[PBEsol] cubic Hf₄CO₃ in Pm3̄m, #221 (remark: without LO-TO splitting): highest Γ-point phonon frequency = 560 cm⁻¹